Calculated properties

DFT (LDA) predicts that 4H(a)-tantalum diselenide (remark: doubtful: it includes the strain energy of another functional's geometry) has a formation energy of -0.82 eV atom⁻¹.